Sr4InSn3 in Pmm2
functional: DFT (r2SCAN)
nearest neighbours (In–Sn): 2.96 Å
nearest neighbours (Sn–Sn): 2.96 Å
nearest neighbours (Sr–Sn): 3.47 Å
nearest neighbours (Sr–In): 3.49 Å

K2YAcSe4 in P2/m
functional: r2SCAN+rVV10
volume: 31 Å³ per atom

GeSc$_{8}$Se$_{3}$Te$_{4}$ in R$\bar{3}$m
functional: DFT (r2SCAN)
electrons per atom (filled shells, Sc 3d): 1.9
band centre from the Fermi level (filled shells, Sc 3d): -2.87 eV
electrons per atom (filled shells, Ge 4s): 1.4
band centre from the Fermi level (filled shells, Ge 4s): -9.09 eV
electrons per atom (filled shells, Ge 4p): 3.4
band centre from the Fermi level (filled shells, Ge 4p): -2.49 eV

InLaMgY in F$\bar{4}$3m
functional: DFT (r2SCAN)
shear modulus: 28.4 GPa
Young's modulus: 71.5 GPa
Poisson ratio: 0.26
density: 5.28 g/cm³
hydrostatic bulk modulus: 49.1 GPa
universal anisotropy index: 2.8